{"compound": "aqueous-phase [Cr(NH3)6]3+", "system": "spin-3/2 octahedral complex", "method": "ωB97M-V/SMD//B3LYP-D4 with no outer waters", "Cr-NH3 bond order (Wiberg)": 0.37}
{"compound": "aqueous [Cr(NH3)(H2O)5]³⁺", "system": "octahedral, quartet", "method": "ωB97M-V/SMD//B3LYP-D4 with no outer waters", "Cr-NH3 bond order (Wiberg)": 0.45, "lowest Cr–OH2 Wiberg bond index": 0.32, "maximum Cr–OH₂ Wiberg bond index": 0.36}